Simulation summary

| Crystal | Case | Functional | Remark | Result |
|---|---|---|---|---|
| bare Mo(110) | trimethoxy(phenyl)silane adsorbed, 1.12 nm² cell | transition-state theory on optB88-vdW//r2SCAN+rVV10 | not checked against measurements; crowded by its periodic images | Arrhenius activation energy of molecular desorption (250 °C) 3.84 eV; log10 of the rate constant of molecular desorption in s⁻¹ (150 °C) -24.6; log10 of the rate constant of molecular desorption in s⁻¹ (250 °C) -15.9; log10 of the rate constant of molecular desorption in s⁻¹ (350 °C) -9.9; log10 of the rate constant of molecular desorption in s⁻¹ (450 °C) -5.7 |
| a-Al2O3 with a surface OH coverage of 7.2 per nm² | bis(ethylbenzene)molybdenum adsorbed on a full inhibitor layer of bis(dimethylamino)dimethylsilane (bound by SiMe2(NMe2)2 + H* → SiC4H12N* + C2H7N; 1.8 per nm²), less one molecule per cell,, in-plane cell area 1.11 nm² | transition-state theory on optB88-vdW//r2SCAN+rVV10 | not checked against measurements; crowded by its periodic images; one patch of a glass that a learned potential made; the slab has a lower form; with estimated vibrations | Arrhenius activation energy of molecular desorption (250 °C) 1.51 eV; log10 of the rate constant of molecular desorption in s⁻¹ (150 °C) 0.5; log10 of the rate constant of molecular desorption in s⁻¹ (250 °C) 3.9; log10 of the rate constant of molecular desorption in s⁻¹ (350 °C) 6.2 |
| dried amorphous SiO2 surface exposing strained Si sites (free OH density 1.4 nm⁻²) | (cyclopentadienyl)tris(dimethylamido)hafnium adsorbed, in-plane cell area 1.45 nm² | transition-state theory on ωB97M-V//r2SCAN+rVV10 | not checked against measurements; one patch of a glass that a learned potential made; the adsorbed molecule has a nearly broken bond; the slab has a lower form | Arrhenius activation energy of molecular desorption (250 °C) 3.57 eV; log10 of the rate constant of molecular desorption in s⁻¹ (150 °C) -19.3; log10 of the rate constant of molecular desorption in s⁻¹ (250 °C) -11.1; log10 of the rate constant of molecular desorption in s⁻¹ (350 °C) -5.6; log10 of the rate constant of molecular desorption in s⁻¹ (450 °C) -1.7 |
| a-HfO2 with a surface OH coverage of 6.7 per nm² | methoxo(methyl)bis(methylcyclopentadienyl)hafnium adsorbed on a full inhibitor layer of acetylacetone (enol) (bound by Hacac + OH* → C5H7O2* + H2O; 3.3 per nm²), in-plane cell area 1.19 nm² | transition-state theory on HSE06-D3(BJ)//r2SCAN+rVV10 | not checked against measurements; one patch of a glass that a learned potential made; with estimated vibrations | Arrhenius activation energy of molecular desorption (250 °C) 0.70 eV; log10 of the rate constant of molecular desorption in s⁻¹ (150 °C) 10.4; log10 of the rate constant of molecular desorption in s⁻¹ (250 °C) 12.0; log10 of the rate constant of molecular desorption in s⁻¹ (350 °C) 13.1 |